{"compound": "amorphous In-Ga-Zn oxide (In:Ga:Zn = 2:3:1)", "system": "O atom (neighbours Ga at 1.83 Å (which has 4 O), Ga at 1.94 Å (5 O), Zn at 2.25 Å (5 O), In at 2.38 Å (6 O); 2.39 Å from the defect) at an O vacancy (charge +2; the missing O was bonded to 2 Ga and 1 Zn; nearest metals Zn at 1.6 Å, Ga at 2.4 Å, Ga at 2.7 Å, Zn at 3.5 Å and Ga at 3.5 Å), 1 eV broadening, energy scale calibrated to ZnO's measured peak", "method": "r2SCAN with half a core hole", "remark": "not checked against measurements; a learned potential made the glass", "peak absorption cross section at the oxygen K edge (1st peak out of 3) [Mb]": 1.03, "σ_abs at O K-edge peak 2 of 3 [Mb]": 1.00, "σ_abs at the 3rd of 3 O K-edge peaks [Mb]": 0.49}
{"compound": "amorphous In-Zn-O with In:Zn = 1:3", "system": "O atom (neighbours Zn at 1.88 Å (which has 4 O), Zn at 1.95 Å (4 O), Zn at 1.96 Å (4 O)), pristine, quenched model 5, 1 eV broadening, energies calibrated against the measured ZnO peak", "method": "r2SCAN with half a core hole", "remark": "not checked against measurements; a learned potential made the glass", "peak absorption cross section at the oxygen K edge (1st peak out of 3) [Mb]": 1.20, "σ_abs at O K-edge peak 2 of 3 [Mb]": 0.66, "σ_abs at the 3rd of 3 O K-edge peaks [Mb]": 0.60}
{"compound": "amorphous In-Ga-Zn-O (In:Ga:Zn = 1:4:1)", "system": "O atom (neighbours Ga at 1.81 Å (which has 4 O), Zn at 1.88 Å (4 O), Zn at 2.05 Å (4 O); 2.63 Å from the defect) at an O vacancy (charge +2; the missing O was bonded to 2 In and 1 Ga; nearest metals In at 2.3 Å, Ga at 2.7 Å, In at 2.8 Å, Ga at 3.1 Å and Ga at 3.3 Å), spectral broadening 1 eV, measured ZnO peak used as the energy calibration standard", "method": "r2SCAN with half a core hole", "remark": "not checked against measurements; a learned potential made the glass", "peak absorption cross section at the oxygen K edge (1st peak out of 3) [Mb]": 1.25, "σ_abs at O K-edge peak 2 of 3 [Mb]": 1.02, "σ_abs at the 3rd of 3 O K-edge peaks [Mb]": 0.54}
{"compound": "a-InGaZnO4 (cooling rate 270 K/ps)", "system": "O atom (neighbours Ga at 1.85 Å (which has 4 O), In at 2.06 Å (5 O), In at 2.14 Å (6 O)), pristine, quenched model 5, 1 eV broadening, energies calibrated against the measured ZnO peak", "method": "r2SCAN with a full core hole", "remark": "not checked against measurements; a learned potential made the glass", "peak absorption cross section at the oxygen K edge (1st peak out of 3) [Mb]": 0.91, "σ_abs at O K-edge peak 2 of 3 [Mb]": 0.98, "σ_abs at the 3rd of 3 O K-edge peaks [Mb]": 0.39}
{"compound": "amorphous In-Ga-O with In:Ga = 1:5", "system": "O atom (neighbours Ga at 1.80 Å (which has 4 O), Ga at 1.90 Å (5 O), In at 2.18 Å (6 O)), pristine, quenched model 4, 1 eV broadening, energies calibrated against the measured ZnO peak", "method": "LAK with a full core hole on r2SCAN geometries", "remark": "not checked against measurements; a learned potential made the glass", "peak absorption cross section at the oxygen K edge (1st peak out of 3) [Mb]": 1.39, "σ_abs at O K-edge peak 2 of 3 [Mb]": 0.53, "σ_abs at the 3rd of 3 O K-edge peaks [Mb]": 0.46}
{"compound": "amorphous In-Ga-O with In:Ga = 1:2", "system": "O atom (neighbours Ga at 1.79 Å (which has 4 O), Ga at 1.87 Å (4 O), Ga at 2.08 Å (5 O)), pristine, quenched model 4, 1 eV broadening, energies calibrated against the measured ZnO peak", "method": "LAK with a full core hole on r2SCAN geometries", "remark": "not checked against measurements; a learned potential made the glass", "peak absorption cross section at the oxygen K edge (1st peak out of 4) [Mb]": 0.93, "σ_abs at O K-edge peak 2 of 4 [Mb]": 0.88, "σ_abs at the 3rd of 4 O K-edge peaks [Mb]": 0.45, "absolute height of the 4th of 4 oxygen K-edge XAS peaks [Mb]": 0.40}
{"compound": "amorphous In-Ga-Zn-O (In:Ga:Zn = 2:1:3)", "system": "O atom (of a hydroxyl; neighbours Ga at 2.00 Å (which has 5 O), Zn at 2.04 Å (4 O), In at 2.35 Å (6 O); H at 0.974 Å; 0.97 Å from the defect) at interstitial H (charge +1; as a hydroxyl; nearest metals Ga at 2.4 Å, In at 2.5 Å, Zn at 2.6 Å, Zn at 2.7 Å and In at 3.2 Å), spectral broadening 1 eV, measured ZnO peak used as the energy calibration standard", "method": "LAK with a full core hole on r2SCAN geometries", "remark": "not checked against measurements; a learned potential made the glass; includes a lasting rearrangement of the glass", "peak absorption cross section at the oxygen K edge (1st peak out of 3) [Mb]": 1.16, "σ_abs at O K-edge peak 2 of 3 [Mb]": 0.82, "σ_abs at the 3rd of 3 O K-edge peaks [Mb]": 0.73}
{"compound": "amorphous In-Ga-Zn-O (In:Ga:Zn = 3:2:1)", "system": "O atom (neighbours Ga at 1.86 Å (which has 4 O), Ga at 2.02 Å (5 O), In at 2.12 Å (6 O), In at 2.18 Å (6 O)), pristine, quenched model 5, 1 eV broadening, energies calibrated against the measured ZnO peak", "method": "r2SCAN with half a core hole", "remark": "not checked against measurements; a learned potential made the glass", "peak absorption cross section at the oxygen K edge (1st peak out of 2) [Mb]": 1.25, "σ_abs at O K-edge peak 2 of 2 [Mb]": 0.90}